First-principles data

## SiC (F4̄3m, No. 216), Si_C substitutional defect in the C core of a pure-edge Lomer dislocation, Burgers vector 1/2⟨110⟩, line along ⟨110⟩, glide plane (001), core structure: 5/7 ring, one defect per 12.3 Å of line
HSE06 on r²SCAN geometries results
remark: the same calculation in r2SCAN missed its lab check in Si; the crystal between the cell's cores is strongly sheared
defect–dislocation binding energy for q = 0, positive for attraction: 2.17 eV
defect–dislocation binding energy for q = +1, positive for attraction: 2.34 eV

## BN (F4̄3m, No. 216), primary knock-on nitrogen atom, [1 0.08 0.09] knock-on in a 184-atom cell at 0 K, 4-fold coordinated by B, launched 55° from the vector to a bonded neighbour, initial line of flight passing 0.5 Å from the N atom 3.6 Å ahead
r²SCAN molecular dynamics results
remark: not checked against measurements; from the kinematics of one head-on collision with a free atom
kinematic threshold energy E_th of incident H ions for any lasting lattice damage: 113 eV
kinematic threshold energy E_th of incident He ions for any lasting lattice damage: 41.1 eV
kinematic threshold energy E_th of incident B ions for any lasting lattice damage: 28.9 eV
kinematic threshold energy E_th of incident F ions for any lasting lattice damage: 29.1 eV
kinematic threshold energy E_th of incident Ar ions for any lasting lattice damage: 36.9 eV
kinematic threshold energy E_th of incident As ions for any lasting lattice damage: 53.5 eV

## α-cristobalite SiO2(101) with 4.9 single silanols per nm², band of the O-H stretch of hydrogen-bonded OH bonded to Si (2 modes per cell) at the reacting site before the step Hf-O-H* + AlMe3 → Hf-O-AlMe2* + CH4 (earlier: HfCl4 binds at O-H and loses Cl as HCl, then H2O replaces the grafted group's Cl with OH, releasing HCl (three times)), 1.6 nm² cell
rev-vdW-DF2 results
remark: such values missed their lab check in r2SCAN+rVV10
intensity-weighted average harmonic wavenumber: 3206 cm⁻¹

## free-standing rutile (P42/mnm) SnO₂(110) slab with 6 cation layers, 2×1 cell, bare, 2 In on Sn sites and 1 O vacancy per 43 Å² cell, dopants in the outermost cation layer
r²SCAN+rVV10 results
remark: this method missed its lab check
In segregation energy from the middle of the slab, negative values favourable: -1.190 eV per In

## CoCp2 adsorbed on Si0.5Ge0.5(100), with OH on each dimer's Si and H on its Ge, on alternate sides of the row, molecularly adsorbed at 0.82 per nm²
r²SCAN+rVV10 results
remark: one random arrangement of the alloy
smallest interatomic distance between non-bonded adsorbate Co and surface H atoms: 2.65 angstrom
largest adsorption-induced change in Co-C bond length: 0.045 angstrom
maximum adsorption-induced C–C bond length change: 0.026 angstrom

## wurtzite GaN (P63mc), As on N's site next to Fe on Ga's site, charge +1, spin 2, about C3v symmetry, nucleus: Ga with 4 N at 1.92 to 1.98 Å, 2.85 Å from the atom with the most spin, mean of 3 alike
PBEsol on HSE06 geometries results
remark: may be spin-contaminated; the isotropic part lacks core polarization
Fermi contact term for ⁶⁹Ga: 6.86 MHz
axial hyperfine coupling constant b of ⁶⁹Ga (with A∥ = a + 2b): 1.02 MHz

## hafnon (HfSiO₄), Ni dopant on a Hf site (Ni_Hf), charge -1, spin 3/2, about Cs symmetry, nucleus: O with 1 Si at 1.62 Å, 1 Hf at 2.10 Å and 1 Ni at 2.13 Å, 2.13 Å from the atom with the most spin, mean of 2 alike
DD-PBE0 on HSE06 geometries results
¹⁷O A_iso: -18.4 MHz
anisotropic part b of the ¹⁷O hyperfine interaction (A∥ = a_iso + 2b): -9.85 MHz
¹⁷O C_Q: 4.24 MHz
spin-up minus spin-down electron count in the atom's Voronoi cell: 0.160 electrons

## fluorinated m-HfO₂(1̄11) at a coverage of 18.3 F atoms nm⁻², C atom (bonded to 3 H and In; one of 2 alike) of intact adsorbed InMe3, coverage = 0.76/nm2
PBEsol ΔSCF on r²SCAN+rVV10 geometries results
remark: its lab check passed, but had no case like this; the surface is metastable, as it has a lower form; partly dissociated, with a bond stretched by over 18%; at best metastable, as a reacted form is lower; a bond of the surface opens
binding energy E_b of the carbon 1s level with respect to the vacuum level of the surface without adsorbates (calibrated to one measured line): 290.53 eV

## low-density non-crystalline InGaZnO₄ (mass density 5.24 g/cm³), In atom (bonded to 4 O; 2.64 Å from the defect) at an O vacancy holding two H (charge 0; as two H on metals; the missing O was bonded to 1 In, 1 Ga and 1 Zn; nearest metals Ga at 1.7 Å, Zn at 2.0 Å, In at 2.6 Å, Zn at 3.0 Å and In at 3.6 Å)
HSE06 on r²SCAN geometries results
remark: such values missed their lab check, which had only other elements; a learned potential made the glass; includes a lasting rearrangement of the glass
¹¹⁵In quadrupolar coupling constant C_Q: 445 MHz

## HfO₂:Ca,Ta (3.12 and 6.25 cat%, respectively) in the monoclinic P21/c phase, cell and ions relaxed to zero stress, single Hf₂₉Ta₂CaO₆₄ SQS cell
r²SCAN+rVV10 results
remark: not checked against measurements
calculated energy band gap (counting any defect levels): 4.2 eV

## hexagonal La₂O₃, Cu dopant on a La site (Cu_La), charge +2, spin 1, about C1 symmetry, nucleus: O with 5 La at 2.67 to 2.78 Å and 2 O at 2.95 to 2.98 Å, with the most spin, mean of 2 alike
r²SCAN on HSE06 geometries results
remark: a lower, rearranged state exists; in a test radical the isotropic part was over 25% off the all-electron value
¹⁷O A_iso: -43.0 MHz
anisotropic part b of the ¹⁷O hyperfine interaction (A∥ = a_iso + 2b): -57.3 MHz

## WN (tungsten nitride) (Pm3̄m, No. 221), migration of the Br interstitial, ground state Br on a N site with the N atom pushed out, 1 bar each of HBr and H₂, dilute limit, no compound formation
r²SCAN+rVV10 + harmonic transition-state theory on rescaled r²SCAN geometries and vibrations results
remark: not checked against measurements; the lowest interstitial has a host atom off its site, which may take a high barrier to reach; in the undisturbed crystal it would dissolve less, bind to vacancies much more strongly and perhaps move faster; the small cell strains the interstitial, raising its energy; one saddle of the network is mostly a move of host atoms, with an assumed prefactor; a lower path may have been missed
log₁₀[Φ/(atoms m⁻¹ s⁻¹)] at 100 °C: -128.1
log₁₀[Φ/(atoms m⁻¹ s⁻¹)] at 400 °C: -63.8
log₁₀[Φ/(atoms m⁻¹ s⁻¹)] at 800 °C: -33.9

## an extra Ir atom in amorphous Si2N2O, charge +3, Fermi level at mid-gap, mean over cells' lowest sites
PBEsol on r²SCAN geometries results
remark: not checked against measurements; a learned potential made the glass; the guest binds to a flaw of the glass in some cells
solution energy relative to bulk Ir: 8.13 eV
incorporation energy relative to an isolated Ir atom: -0.24 eV

## single Si adatom on Si(100)-(2×1), with one Cl on each dimer atom
r²SCAN+rVV10 results
remark: this method missed its lab check on barriers; a lower site may have been missed; the adatom is metastable, as it's lower once it enters or rearranges the surface; it may sink or react before it hops; may depend on the cell and k-mesh; assumes that the spin changes freely along the path
adatom migration barrier for hopping in the second most favorable direction: 1.515 eV

## reaction [Ba(NH₃)(H₂O)₈]²⁺ ⇌ [Ba(NH₃)(OH)(H₂O)₅]⁺ + 2 H₂O + H⁺ in aqueous solution
r²SCAN-D4/SMD//B3LYP-D4 with 12 explicit outer waters results
remark: the same calculation in ωB97M-V/SMD missed its lab check; the method's mean absolute error on like measurements is 2.6 log units
−log₁₀ K_a (T = 25 °C): 12.4

## ordered Hf₀.₅Zr₀.₅O₂ (Pc, No. 7), H-La pair (Hᵢ–La_Hf), polar orthorhombic phase, Hf and Zr in alternate (001) planes, charge -1, spin 1/2, about C1 symmetry, nucleus: O with 1 Hf at 2.10 Å, 2 Zr at 2.12 to 2.20 Å and 1 La at 2.50 Å, 2.2 Å from the atom with the most spin
HSE06 results
remark: this charge is never the stable one
p-orbital spin population in the atom's PAW sphere: 0.017 electrons

## formation of AlCl₃(H₂O) and Al(OH)₃(H₂O) from HCl and Al(OH)₂(OAlCl₂(H₂O))(H₂O) in aqueous solution, 1 M in pure H2O, no dissociation, no explicit solvent waters
ωB97M-V/SMD//B3LYP-D4 results
remark: checked against only a few measurements
ΔG_rxn at 25 °C: 11.7 kJ/mol
electronic reaction energy: 22.1 kJ/mol

## a-Al₂O₃ on a-InGaZnO₄, O atom (bonded to 2 Al at 1.76 to 1.84 Å and 1 Zn at 2.03 Å; 0.3 Å into the amorphous Al2O3 from the interface) in a stack
r²SCAN ΔSCF on HSE06 geometries results
remark: atoms' shifts narrowly missed their lab check; one small model of the interface
O 1s chemical shift from the average binding energy in the bulk-like region of the amorphous Al₂O₃: -0.32 eV

## alpha-SnO (P4/nmm), interstitial Pt
DD-RSH-CAM results
d_min(Pt–Sn), q = +1: 2.50 angstrom

## unmodified silver (111), ordered monolayer of the thiol C11H25NS (R-SH → RS* + ½ H2, R = 11-aminoundecyl)
optB88-vdW on rev-vdW-DF2 geometries results
remark: this kind of calculation missed its lab check; without the metal adatoms that real thiolates bind
most favourable monolayer density in terms of energy per molecule (of 3.97, 4.63 and 5.56): 4.63 molecules/nm²

## gaseous MnCp(CO)2(NCMe), name: (acetonitrile)dicarbonyl(cyclopentadienyl)manganese
ωB97M-V//ωB97X-D3(BJ) results
remark: not checked against measurements
vertical ionization potential: 6.28 eV
vertical electron detachment energy of the weakly bound anionic fragment complex: 2.07 eV

## amorphous GeS2, reaction S-S + CH3OH → S-OCH3 + H-S of one molecule with one S-S bond, lowest found in a search over such bonds
rev-vdW-DF2 on r²SCAN+rVV10 geometries results
remark: the same calculation in r2SCAN+rVV10 missed its lab check on reaction energies; a learned potential made the glass
reaction energy relative to the gas-phase molecule and the pristine glass (negative = exothermic): 0.50 eV

## Pt(111)/w-AlN(0001)/Pt(111) capacitor in short circuit, 8 cation planes thick, fcc Pt strained to fit the film, abrupt single-domain model, with 1/3 N added for each outermost cation at its top interface, polarized toward the top interface
RPBE on r²SCAN+rVV10 geometries results
remark: not checked against measurements; an electrode reconstructed
through-thickness electric field in the film (positive along P, negative against it): -2.5 MV/cm

## Nb₄N₃ (niobium nitride) (I4/mmm, No. 139), Ir dissolved, element-rich limits at μ_i = μ_i(pure element) or where a vacancy formation energy reaches zero, other compounds neglected
optB86b-vdW on r²SCAN geometries results
remark: the same calculation in r2SCAN missed its lab check; this route is in doubt
activation energy for Nb-vacancy-mediated diffusion at equilibrium under Nb-rich conditions, referenced to the most stable site: 5.03 eV
equilibrium activation energy Q for diffusion via Nb vacancies in the N-rich limit, measured from its lowest-energy site: 3.01 eV

## NH2 adsorbed on Rh(211) precovered with 1.7 (MeCp) per nm², 1.78 nm² cell
r²SCAN+rVV10//rev-vdW-DF2 results
remark: the same calculation in rev-vdW-DF2 missed its lab check on clean surfaces; the layer has a lower arrangement that the search missed; the slab's lower magnetic state isn't used; the clean surface's cell may differ in width
adsorption energy difference from the bare surface (positive if weaker): 0.07 eV

## TiO₂ (titanium oxide) (I4₁/amd, No. 141), anatase structure, shear on the (010) plane along [100], all other stress components relaxed
HSE06 on r²SCAN geometries results
remark: the same calculation in r2SCAN missed its lab check; in r2SCAN an instability sets in before the peak
ideal shear strength (estimated at the r2SCAN peak strain): 21.2 GPa

## V_Ga near the HfO₂/GaAs(110) interface, GaAs side of interface 2, 3.3 Å in, lower GaAs (110) face against HfO₂, 4 As first neighbours
HSE06 results
remark: one site in one model
total spin magnetization in charge state 0: 1 μ_B
d(As–As), shortest across the vacancy in the 0 charge state: 2.62 angstrom
highest Hirshfeld atomic spin density, on As, q = 0: 0.45 μ_B

## amorphous In-Ga-Zn oxide (In:Ga:Zn = 2:3:1), O atom (neighbours Ga at 1.90 Å (which has 4 O), In at 2.11 Å (5 O), In at 2.25 Å (5 O), In at 2.29 Å (4 O); 2.61 Å from the defect) at an O vacancy with one H 3.4 Å away (charge 0; as H on metal; the missing O was bonded to 2 In and 2 Ga; the metals nearest to the vacant site are In at 2.2 Å, In at 2.3 Å, Zn at 2.4 Å, In at 2.7 Å and Ga at 3.2 Å)
r²SCAN results
remark: a learned potential made the glass; this form is never the stable one in HSE06
site-projected s spin magnetisation (PAW sphere): 0.018 electrons
p-orbital spin population in the atom's PAW sphere: 0.048 electrons

## H interstitial near the o-HfO₂(100)/a-Al₂O₃ interface, within amorphous Al₂O₃, 3.5 Å off interface 1, attached to 1 O in charge state q = +1, to 2 Al in charge state q = -1
r²SCAN results
remark: one site in one model; its depth differs with its charge; the same calculation in HSE06 missed its lab check
effective electron correlation energy, U_eff, of the defect in charge state 0: -2.99 eV

## gaseous RuMe4, name: tetramethylruthenium
binary-encounter-Bethe (BEB) theory on G0W0 levels//ωB97X-D3(BJ) results
remark: not checked against measurements
total cross section for ionization by electron impact at 50 eV: 20.3 Å²
total cross section for ionization by electron impact at 70 eV: 21.1 Å²
total cross section for ionization by electron impact at 100 eV: 20.3 Å²
total cross section for ionization by electron impact at 200 eV: 16.0 Å²
total cross section for ionization by electron impact at 500 eV: 9.30 Å²
total cross section for ionization by electron impact at 1000 eV: 5.62 Å²

## otherwise clean GaAs(001)-c(4×4)β, reaction C(CH3)3* → H* + CH2C(CH3)2(g) (β-hydride elimination; the group's β H atom goes to a surface As atom that is two bonds from its site) at the two atoms of one dimer (As-C(CH3)3 and bare As), the dimer is the middle one of its block, 1.28 nm² cell
r²SCAN+rVV10 results
remark: not checked against measurements; a higher saddle may lie on the way; other bonds change too; the saddle covers only part of the step
reverse barrier from the adsorbed products: 0.50 eV

## amorphous oxide of In and Zn in the atomic ratio 1:2, O atom (bonded to 2 In and 1 Zn at 2.02 to 2.12 Å), defect-free quenched configuration #6
LAK on r²SCAN geometries results
remark: such values missed their lab check; a learned potential made the glass
¹⁷O NMR quadrupolar coupling parameter C_Q: 4.15 MHz